Simulation summary

* Ti2AlN [P6_3/mmc, no. 194]: r2SCAN meta-GGA unit-cell edge length a 2.981 Å, unit cell dimension c 13.61 Å, mass density 4.335 g/cm^3, nearest-neighbor distance averaged over all atoms 2.266 Å, shortest bond length from Al to its first coordination sphere 2.819 Å, largest Al–ligand distance in the first coordination shell 2.981 Å [measured: a = 2.99, c = 13.61 Å, density 4.3 g/cm³ (hexagonal H phase, calculated from lattice parameters)]
* GaAlNSb [P3m1, no. 156]: HSE06 hybrid DFT (remark: doubtful) average vF 5.587 10⁵ m/s
* Pb3MgS4 [P4/mmm, no. 123], +3% biaxial strain in the (001) plane, other dimensions held: DFT (PBEsol) CBM effective mass 0.15 m_0
* TiCo2As2 [P-3m1]: r2SCAN meta-GGA volume per atom 14.5 A^3/atom